DFT results

trigonal CaMnO6Ru (P312) / r2SCAN+U / max. phononic bandgap width 28 1/cm
Mg2MnWO6 (R3) / r2SCAN+U / max. phononic bandgap width 33 1/cm
trigonal Cl7SeTi3 (P3) / r2SCAN+U+rVV10 / max. phononic bandgap width 7 1/cm
monoclinic BaCrO6Te (C2) / r2SCAN / max. phononic bandgap width 17 1/cm
TlGdS2 (R-3m) / r2SCAN+rVV10 / max. phononic bandgap width 34 1/cm
monoclinic Mn5O12Sn (C2/m) / r2SCAN+U+rVV10 / max. phononic bandgap width 15 1/cm
CdIn4Sb4Se (R3m) / r2SCAN+rVV10 / max. phononic bandgap width 10 1/cm
In2IrO6 (P42/mnm) / r2SCAN / max. phononic bandgap width 15 1/cm